| Formula | System | Theory | Remark | Result |
|---|---|---|---|---|
| non-passivated (11-20) surface of 4H-SiC | surface Si atom (bonded to 3 C, and to S of the adsorbate; 0.1 Å above the adsorbate-free surface's top heavy atom) beside reacted EtSH (split into C2H5S (on Si) and H (on C)), adsorption density 0.93 nm⁻² | HSE06 ΔSCF on r2SCAN+rVV10 geometries | its lab check passed, but had no case like this; other products may be lower | BE(Si 2p3/2) relative to E_vac of the surface prior to adsorption (single-line experimental calibration) 105.48 eV; silicon 2p3/2 core-electron binding energy shift (ΔCEBE) from the same level in the substrate -0.09 eV |
| Si(100)-(2×1) with the dangling bond of every dimer atom saturated by one F | surface Si atom (bonded to 3 Si, and to N of the adsorbate; 1.4 Å below the adsorbate-free surface's top heavy atom; one of 2 alike) beside reacted Zr(NMe2)4 (split into C4H12F2N2Zr (with F2 from the slab, with no bond to the surface) and 2 × C2H6N (on Si)), adsorption density 0.85 nm⁻² | HSE06 ΔSCF on r2SCAN+rVV10 geometries | its lab check passed, but had no case like this; other products may be lower | BE(Si 2p3/2) relative to E_vac of the surface prior to adsorption (single-line experimental calibration) 106.29 eV; silicon 2p3/2 core-electron binding energy shift (ΔCEBE) from the same level in the substrate 0.57 eV |
| bare C54-TiSi2(001) | surface Si atom (bonded to 2 Si and 4 Ti, and to Si of the adsorbate; 0.1 Å above the adsorbate-free surface's top heavy atom) beside reacted SiMe3F (split into C3H9Si (on Si and Ti) and F (on Ti)), coverage 0.64 per nm² | PBEsol ΔSCF on r2SCAN+rVV10 geometries | its lab check passed, but had no case like this; the thin slab distorts; the surface is metastable, as it has a lower form; other products may be lower | BE(Si 2p3/2) relative to the Fermi edge with single-line experimental calibration 99.26 eV; silicon 2p3/2 core-electron binding energy shift (ΔCEBE) from the same level in the substrate 0.10 eV |
| amorphous SiO2 with 4.1 F atoms/nm² | Si atom (bonded to 3 O and C) of intact adsorbed (3-aminopropyl)triethoxysilane, adsorption density 0.69 nm⁻² | r2SCAN ΔSCF on r2SCAN+rVV10 geometries | its lab check passed, but had no case like this; one small patch, and a learned potential made the glass; the surface is metastable, as it has a lower form | BE(Si 2p3/2) relative to E_vac of the surface prior to adsorption (single-line experimental calibration) 107.56 eV; silicon 2p3/2 core-electron binding energy shift (ΔCEBE) from the same level in the substrate -1.95 eV; initial-state contribution to the Si 2p3/2 core-level shift relative to the substrate peak -1.68 eV; ΔBE_final(Si 2p3/2) vs. substrate peak -0.27 eV |
| NH2/H-terminated AlN(10-10) (one NH2 on each top-layer Al, one H on each top-layer N) | Si atom (in C4H13N2Si; bonded to H and 2 N, and to N of the surface) of the adsorbed product of the step N-H* + SiH(NMe2)3 → N-SiH(NMe2)2* + HNMe2, adsorption density 1.08 nm⁻² | PBEsol ΔSCF on r2SCAN+rVV10 geometries | its lab check passed, but had no case like this; the product may have lower forms | BE(Si 2p3/2) relative to E_vac of the surface prior to adsorption (single-line experimental calibration) 104.90 eV |
| clean (010) face of orthorhombic NiSi (Pnma, shortest axis b) | Si atom (bonded to 3 C and N; one of 2 alike) of intact adsorbed SiMe3(NHSiMe3), adsorption density 0.44 nm⁻² | PBEsol ΔSCF on r2SCAN+rVV10 geometries | its lab check passed, but had no case like this; the thin slab distorts; the surface is metastable, as it has a lower form; at best metastable, as a reacted form is lower | BE(Si 2p3/2) relative to the Fermi edge with single-line experimental calibration 101.56 eV; silicon 2p3/2 core-electron binding energy shift (ΔCEBE) from the same level in the substrate 1.79 eV |
| clean Si-Co-Si trilayer-terminated CoSi2(111) | surface Si atom (bonded to 3 Co and 2 Si, and to Cl of the adsorbate; 0.1 Å below the adsorbate-free surface's top heavy atom; one of 2 alike) beside intact adsorbed WOCl4, adsorption density 0.91 nm⁻² | PBEsol ΔSCF on r2SCAN+rVV10 geometries | its lab check passed, but had no case like this; partly dissociated, with a bond stretched by over 18%; at best metastable, as a reacted form is lower | BE(Si 2p3/2) relative to the Fermi edge with single-line experimental calibration 99.56 eV; silicon 2p3/2 core-electron binding energy shift (ΔCEBE) from the same level in the substrate -0.01 eV |
| β-Si3N4 (0001) surface without adsorbates | Si atom (bonded to 3 H and Si; 2.1 Å above the adsorbate-free surface's top heavy atom) of intact adsorbed Si2H6, adsorption density 0.67 nm⁻² | PBEsol ΔSCF on r2SCAN+rVV10 geometries | its lab check passed, but had no case like this; the surface is metastable, as it has a lower form; at best metastable, as a reacted form is lower | BE(Si 2p3/2) relative to E_vac of the surface prior to adsorption (single-line experimental calibration) 106.64 eV; silicon 2p3/2 core-electron binding energy shift (ΔCEBE) from the same level in the substrate -0.08 eV |